Computed values

TiIr3 in R-3m; PET-OMAD-S (machine-learned potential); longitudinal sound speed in the polycrystalline material 5.404 km s⁻¹; aggregate shear-wave velocity VS 3.145 km s⁻¹; Debye temperature derived from elastic moduli 430.4 K
Ba2Zn4Al2SiGe in #38; DFT (PBEsol); longitudinal sound speed in the polycrystalline material 4.516 km s⁻¹; aggregate shear-wave velocity VS 2.668 km s⁻¹; Debye temperature derived from elastic moduli 319.1 K
BeAl2Te2Se2 in #1; DFT (PBEsol); longitudinal sound speed in the polycrystalline material 4.161 km s⁻¹; aggregate shear-wave velocity VS 2.425 km s⁻¹; Debye temperature derived from elastic moduli 274.1 K
MgZn3Se3Te in #8; DFT (PBEsol); longitudinal sound speed in the polycrystalline material 4.121 km s⁻¹; aggregate shear-wave velocity VS 2.099 km s⁻¹; Debye temperature derived from elastic moduli 240.5 K
MgCdPbZnSe4 in #82; DFT (PBEsol); longitudinal sound speed in the polycrystalline material 3.258 km s⁻¹; aggregate shear-wave velocity VS 1.164 km s⁻¹; Debye temperature derived from elastic moduli 129.2 K
In3GaAlAs2Sb3 in #8; MACE-MPA-0+D3(BJ) (machine-learned potential); longitudinal sound speed in the polycrystalline material 3.869 km s⁻¹; aggregate shear-wave velocity VS 1.990 km s⁻¹; Debye temperature derived from elastic moduli 214.5 K
RhCoAl2 in Fm-3m; PET-OMAD-S (machine-learned potential); longitudinal sound speed in the polycrystalline material 6.551 km s⁻¹; aggregate shear-wave velocity VS 3.617 km s⁻¹; Debye temperature derived from elastic moduli 520.7 K
distrontium germanide in #225; SevenNet-0 (machine-learned potential); longitudinal sound speed in the polycrystalline material 3.121 km s⁻¹; aggregate shear-wave velocity VS 1.513 km s⁻¹; Debye temperature derived from elastic moduli 151.2 K
ordered Ga0.8Al0.2As in #82; DFT (PBEsol); longitudinal sound speed in the polycrystalline material 5.041 km s⁻¹; aggregate shear-wave velocity VS 2.918 km s⁻¹; Debye temperature derived from elastic moduli 340.5 K
SrPb4Se2S3 in Immm; DFT (PBEsol); longitudinal sound speed in the polycrystalline material 3.619 km s⁻¹; aggregate shear-wave velocity VS 2.004 km s⁻¹; Debye temperature derived from elastic moduli 221.4 K
In3GaAl2Sb6 in #8; MACE-MPA-0 (machine-learned potential); longitudinal sound speed in the polycrystalline material 3.793 km s⁻¹; aggregate shear-wave velocity VS 2.022 km s⁻¹; Debye temperature derived from elastic moduli 210.1 K
CuPbBi in #216; PET-OMat-S (machine-learned potential); longitudinal sound speed in the polycrystalline material 2.600 km s⁻¹; aggregate shear-wave velocity VS 1.039 km s⁻¹; Debye temperature derived from elastic moduli 117.7 K